Simulation summary

Q: What does r2SCAN give for trigonal yttrium aluminum silicide (YAlSi2) (space group P-3m1, #164)?
A: The volume is 19.6 Å^3/atom.

Task: estimate the PBEsol result for tetragonal ZrHf4Co intermetallic (space group P4/mmm, #123).
Answer: volume 19.4 Å^3/atom

Q: What does MEAM (force field) give for tetragonal TiNi4Al5 intermetallic (space group P4/mmm, #123) (remark: doubtful: it relaxed to a cell whose proportions differ from the given one's by over 8%)?
A: The volume is 12.9 Å^3/atom.

Q: What does SevenNet-0 (machine-learned potential) give for orthorhombic rubidium beryllium fluoride (RbBeF3) (space group P212121, #19)?
A: The volume is 17.3 Å^3/atom.

Q: What does HSE06 give for orthorhombic indium bismuth selenide (In2BiSe) (space group Fddd, #70)?
A: The volume is 27.7 Å^3/atom.

Q: What does HSE06 give for CaAl2Po4 (space group I422)?
A: The volume is 34.2 Å^3/atom.

Q: What does r2SCAN+D3(BJ)-ATM give for tetragonal ordered Ta0.2Nb0.8 (space group I4/m, #87)?
A: The volume is 17.8 Å^3/atom.

Task: estimate the PET-OMat-S (machine-learned potential) result for NaLiAu2Br4 (space group P2/m).
Answer: volume 31.9 Å^3/atom